Task: estimate the PBEsol on HSE06 geometries result for La on Hf's site next to interstitial Li in monoclinic HfO2 (P21/c) (charge +2, spin 1, about C1 symmetry, nucleus: O with 2 Hf at 2.05 to 2.10 Å, 1 O at 2.10 Å and 1 La at 2.35 Å, 3.31 Å from the atom with the most spin).
Answer: a_iso(¹⁷O) -17.9 MHz, anisotropic part b of the ¹⁷O hyperfine interaction (A∥ = a_iso + 2b) -33.0 MHz, C_Q(¹⁷O) -6.16 MHz and spin density integrated over the atom's Voronoi cell 0.408 electrons

Task: estimate the transition-state theory on HSE06-D3(BJ)//r2SCAN+rVV10 with a ωB97M-V cluster correction result for the etch step (*O)3Si(OSi(CH3)3) + HF(g) + HF(g) → (*O)2SiF(OSi(CH3)3) + *OH + HF(g) (HF breaking the Si-O back bond, with a second HF as the proton's relay) on amorphous SiO2 with 2.1 OSiMe3 and 2.1 OH per nm² (at the Si that starts bonded to O at 1.60, O at 1.60, O at 1.66 and O at 1.66 Å, whose 1.66 Å bond breaks, 1.45 nm² cell) (remark: r2SCAN+rVV10 missed its lab check on barriers; one patch of a glass that a learned potential made; one site of one small amorphous model; the reference surface relaxed to a lower form).
Answer: base-10 logarithm of the first-order rate constant in s⁻¹ for reaction of the adsorbed reactant at 25 °C -4.5, base-10 logarithm of the first-order rate constant in s⁻¹ for reaction of the adsorbed reactant at 250 °C 2.1 and base-10 logarithm of the first-order rate constant in s⁻¹ for reaction of the adsorbed reactant at 600 °C 5.6